DFT results

- C vacancy near the interface of a SiO2 layer on 4H-SiC(11-20), 5.3 Å into the 4H-SiC from interface 1, at a site bonded to 4 Si: DFT-HSE06 (remark: one site in one model; a metastable level; this method missed its lab check) transition level above valence band of 4H-SiC (0/-1) 2.82 eV, transition level below conduction band of 4H-SiC (0/-1) 0.31 eV, transition level above valence band of amorphous SiO2 (0/-1) 5.21 eV, transition level below conduction band of amorphous SiO2 (0/-1) 2.26 eV, transition level above valence band of 4H-SiC (-1/-2) 2.77 eV, transition level below conduction band of 4H-SiC (-1/-2) 0.36 eV